Simulation summary

| compound | system | functional | remark | result |
|---|---|---|---|---|
| vapor-phase conversion of WH2(O)Cl2 and SiH4 into WH3(O)Cl and SiH3Cl by exchange of ligands | - | CCSD(T)//ωB97X-D3(BJ) | not checked against measurements | enthalpy of reaction at 298 K 14.5 kJ mol⁻¹ |
| gas-phase reaction PtClF(CO)2 + HF → PtF2(CO)2 + HCl | - | CCSD(T)//ωB97X-D3(BJ) | the same calculation in ωB97M-V missed its lab check on transition metals' reaction enthalpies | enthalpy of reaction at 298 K 68.8 kJ mol⁻¹ |
| vapor-phase conversion of SnH2Cl2 and AlH3 into SnH3Cl and AlH2Cl by exchange of ligands | - | PBE0-D3(BJ)//ωB97X-D3(BJ) | not checked against measurements | enthalpy of reaction at 298 K -79.2 kJ mol⁻¹ |
| gas-phase protonolysis of (MeCp)Rh(chd) by HCOOH, giving Rh(HCOO)(chd) and MeCpH | MeCpH: 1-methylcyclopentadiene, chd: 1,3-cyclohexadiene | r2SCAN-D4//ωB97X-D3(BJ) | the same calculation in ωB97M-V missed its lab check on transition metals' reaction enthalpies | enthalpy of reaction at 298 K 88.8 kJ mol⁻¹ |
| gas-phase reaction NiCl2 + HBr → NiBrCl + HCl | - | ωB97M-V//ωB97X-D3(BJ) | this method missed its lab check on transition metals' reaction enthalpies | enthalpy of reaction at 298 K -12.6 kJ mol⁻¹; Gibbs free energy of reaction at 100 °C and 1 bar -14.1 kJ mol⁻¹; Gibbs free energy of reaction at 200 °C and 1 bar -14.5 kJ mol⁻¹; Gibbs free energy of reaction at 300 °C and 1 bar -14.8 kJ mol⁻¹; Gibbs free energy of reaction at 400 °C and 1 bar -15.1 kJ mol⁻¹ |
| the gas-phase reaction WF6 + Si(OOH)(OSiH3)3 → W(OOSi(OSiH3)3)F5 + HF | second reactant: a molecular model of a hydroperoxide; surface modeled: silica | ωB97M-V//ωB97X-D3(BJ) | not checked against measurements; the new group bends back onto the metal, which a surface may not allow | enthalpy of reaction at 298 K 7.5 kJ mol⁻¹; Gibbs free energy of reaction at 100 °C and 1 bar 22.6 kJ mol⁻¹; Gibbs free energy of reaction at 200 °C and 1 bar 27.1 kJ mol⁻¹; Gibbs free energy of reaction at 300 °C and 1 bar 31.6 kJ mol⁻¹; Gibbs free energy of reaction at 400 °C and 1 bar 36.1 kJ mol⁻¹ |
| gas-phase conversion of VCl4 to V(SiCl3)Cl3 via silylation by Si2Cl6 with release of SiCl4 | - | PBE0-D3(BJ)//ωB97X-D3(BJ) | not checked against measurements | enthalpy of reaction at 298 K 19.7 kJ mol⁻¹ |
| gas-phase protolysis SiH(N(CH3)2)3 + HI → SiHI(N(CH3)2)2 + HN(CH3)2 | - | r2SCAN-D4//ωB97X-D3(BJ) | - | enthalpy of reaction at 298 K -25.1 kJ mol⁻¹ |